Simulation summary

crystal, case, functional, remark, result
bare Ru(0001), "reaction Hacac → acac* + H* (by O-H scission; Hacac = acetylacetone (enol)), 1.01 nm² cell", RPBE//r2SCAN+rVV10, not checked against measurements, reaction energy to the adsorbed products relative to the separated reactants (annealed surface) 0.02 eV
decomposition of surface-bound CH3C(CH3)OH to surface-bound CH3C(CH2)OH and hydrogen adatom on Cu(111), -, rev-vdW-DF2, not checked against measurements, ΔE of reaction with adsorbates at infinite separation -0.23 eV
amorphous SiO2 surface bearing 4.1 OH groups per nm², "reaction O-H* + Ru(EtCp)2 → O-Ru(EtCp)* + EtCpH (Ru(EtCp)2 = bis(ethylcyclopentadienyl)ruthenium) at a full inhibitor layer of butanoic acid (bound by nPrCOOH + OH* → C4H7O2* + H2O; 3.4 per nm²), less one molecule per cell,, in-plane cell area 1.45 nm²", r2SCAN+rVV10, not checked against measurements; one patch of a glass that a learned potential made; the separated products may be too high; the slab has a lower form, reaction energy from the separated reactants to the separated products 1.66 eV
elementary step COOH* + * → CO2* + H* on Al3Ti(110) with Al termination, -, RPBE//rev-vdW-DF2, not checked against measurements, ΔE of reaction with adsorbates at infinite separation -0.01 eV
CH3OH* dissociation into CH3* and OH* on the Al-terminated θ-CuAl2(001) surface, -, rev-vdW-DF2, not checked against measurements, ΔE of reaction with adsorbates at infinite separation -1.68 eV
clean W(110), "reaction nPrCOOH → C4H7O2* + H* (by C-H scission; nPrCOOH = butanoic acid), in-plane cell area 1.13 nm²", rev-vdW-DF2//r2SCAN+rVV10, not checked against measurements, reaction energy to the adsorbed products relative to the separated reactants (annealed surface) -2.02 eV
bond cleavage in Mo(NH)Cl3* yielding MoNCl3* and H* on the Mo/N-terminated (001) facet of β-phase Mo2N, -, RPBE//rev-vdW-DF2, this method puts whole depositions too far uphill; the program warned about an electronic state, ΔE of reaction with adsorbates at infinite separation -0.08 eV
borosilicate glass with four B to 15 Si (modelled as Si30B8O72), "reaction B-O + HF → B-F + H-O of one molecule with one B-O bond, at one 1.37 Å bond picked for a low transition state, with the attacked B bonded to 3 O, and the leaving O to 1 B and 1 Si at an angle of 125° to the bond", rev-vdW-DF2 on r2SCAN+rVV10 geometries, the same calculation in r2SCAN+rVV10 missed its lab check on reaction energies; the glass is a bond-switching model; the attacked bond doesn't fully break, "reaction energy ΔE referenced to the isolated molecule and the bare glass, negative if favorable -0.37 eV"